Simulation summary

We ran r2SCAN on HgSnS$_{3}$ (C222$_{1}$, no. 20) (temperature: 300, grain: 20) and found that its lattice thermal conductivity along the most conductive direction at room temperature (BTE, r2SCAN) is 0.80 W/(m·K), its average lattice thermal conductivity κ$_{L}$ at room temperature without isotope scattering (Boltzmann transport equation, r2SCAN) is 0.67 W/(m·K), its τ$_{4ph}$⁻¹/τ$_{tot}$⁻¹ for heat-carrying modes (r2SCAN-BTE, T = 300 K) is 34.4 %, its phonon mean free path at 50% cumulative lattice thermal conductivity at room temperature (BTE, r2SCAN) is 15.2 nm, its κ$_{L}$ along a at room temperature (BTE, r2SCAN) is 0.65 W/(m·K) and its κ$_{lat}$,b (300 K, BTE, r2SCAN) is 0.53 W/(m·K).
When KSb (P2$_{1}$/c, no. 14) is calculated with r2SCAN, the lattice thermal conductivity along the most conductive direction at room temperature (BTE, r2SCAN) is 0.85 W/(m·K).
When ThSiO$_{4}$ (I4$_{1}$/amd, no. 141) is calculated with r2SCAN, the lattice thermal conductivity along the most conductive direction at room temperature (BTE, r2SCAN) is 17.77 W/(m·K).
When CuCd$_{2}$AlTe$_{4}$ (I-42m, no. 121) is calculated with r²SCAN+rVV10, the lattice thermal conductivity along the most conductive direction at room temperature (BTE, r2SCAN) is 4.58 W/(m·K).
We ran r2SCAN on Cu4GeO4 (P42/n) and found that its lattice thermal conductivity along the most conductive direction at room temperature (BTE, r2SCAN) is 2.35 W/(m·K).
We ran r2SCAN on Mg3ZnSe4 (I-42m) (temperature: 300, grain: 20) and found that its lattice thermal conductivity along the most conductive direction at room temperature (BTE, r2SCAN) is 15.06 W/(m·K), its average lattice thermal conductivity κ$_{L}$ at room temperature without isotope scattering (Boltzmann transport equation, r2SCAN) is 15.76 W/(m·K), its τ$_{4ph}$⁻¹/τ$_{tot}$⁻¹ for heat-carrying modes (r2SCAN-BTE, T = 300 K) is 14.0 %, its phonon mean free path at 50% cumulative lattice thermal conductivity at room temperature (BTE, r2SCAN) is 140.2 nm, its κ$_{L}$ along a at room temperature (BTE, r2SCAN) is 15.06 W/(m·K) and its κ$_{lat}$,b (300 K, BTE, r2SCAN) is 15.06 W/(m·K).
When Li2CdSnS4 (Pmn21) is calculated with r2SCAN, the lattice thermal conductivity along the most conductive direction at room temperature (BTE, r2SCAN) is 7.81 W/(m·K).
When ordered CuGa$_{0.5}$Al$_{0.5}$O$_{2}$ (P-3m1, no. 164) is calculated with r2SCAN, the lattice thermal conductivity along the most conductive direction at room temperature (BTE, r2SCAN) is 52.48 W/(m·K) and the κ$_{L}$(isotopically pure)/κ$_{L}$(natural) − 1 (r2SCAN, 300 K) is 1.6 %.
We ran r²SCAN+rVV10 on CuMgInTe3 (Cm) and found that its lattice thermal conductivity along the most conductive direction at room temperature (BTE, r2SCAN) is 7.20 W/(m·K).
When Si (Fd-3m) is measured, the thermal conductivity is 156 W/(m K) (300 K, bulk). We ran r2SCAN on c-Si (temperature: 300) and found that its lattice thermal conductivity along the most conductive direction at room temperature (BTE, r2SCAN) is 163.08 W/(m·K), its average lattice thermal conductivity κ$_{L}$ at room temperature without isotope scattering (Boltzmann transport equation, r2SCAN) is 173.07 W/(m·K), its τ$_{4ph}$⁻¹/τ$_{tot}$⁻¹ for heat-carrying modes (r2SCAN-BTE, T = 300 K) is 7.0 %, its phonon mean free path at 50% cumulative lattice thermal conductivity at room temperature (BTE, r2SCAN) is 466.7 nm, its κ$_{L}$ along a at room temperature (BTE, r2SCAN) is 163.08 W/(m·K) and its κ$_{lat}$,b (300 K, BTE, r2SCAN) is 163.08 W/(m·K).
When ZnInAsSe (R3m, no. 160) is calculated with r2SCAN, the lattice thermal conductivity along the most conductive direction at room temperature (BTE, r2SCAN) is 9.19 W/(m·K).
When SrCaYRuO6 (P21) (temperature: 300) is calculated with r2SCAN (remark: without scattering by spins), the lattice thermal conductivity along the most conductive direction at room temperature (BTE, r2SCAN) is 2.98 W/(m·K), the average lattice thermal conductivity κ$_{L}$ at room temperature without isotope scattering (Boltzmann transport equation, r2SCAN) is 2.92 W/(m·K), the κ$_{L}$ along a at room temperature (BTE, r2SCAN) is 2.88 W/(m·K), the κ$_{lat}$,b (300 K, BTE, r2SCAN) is 2.94 W/(m·K) and the κ$_{L}$ along c at room temperature (r2SCAN-BTE) is 2.82 W/(m·K).
We ran r2SCAN on TiGeO4 (Cmmm) and found that its lattice thermal conductivity along the most conductive direction at room temperature (BTE, r2SCAN) is 27.57 W/(m·K).
When La$_{2}$Si$_{3}$O$_{9}$ (P6$_{3}$/m, no. 176) is calculated with r2SCAN, the lattice thermal conductivity along the most conductive direction at room temperature (BTE, r2SCAN) is 3.12 W/(m·K).
When SrCdZn$_{2}$S$_{4}$ (I-42m, no. 121) is calculated with r2SCAN, the lattice thermal conductivity along the most conductive direction at room temperature (BTE, r2SCAN) is 2.42 W/(m·K).
When ordered Mg$_{0.25}$Zn$_{0.75}$O (Pmn2$_{1}$, no. 31) (temperature: 300) is calculated with r2SCAN, the lattice thermal conductivity along the most conductive direction at room temperature (BTE, r2SCAN) is 30.55 W/(m·K), the average lattice thermal conductivity κ$_{L}$ at room temperature without isotope scattering (Boltzmann transport equation, r2SCAN) is 29.93 W/(m·K), the τ$_{4ph}$⁻¹/τ$_{tot}$⁻¹ for heat-carrying modes (r2SCAN-BTE, T = 300 K) is 8.0 %, the phonon mean free path at 50% cumulative lattice thermal conductivity at room temperature (BTE, r2SCAN) is 136.1 nm, the κ$_{L}$ along a at room temperature (BTE, r2SCAN) is 26.82 W/(m·K) and the κ$_{lat}$,b (300 K, BTE, r2SCAN) is 26.52 W/(m·K).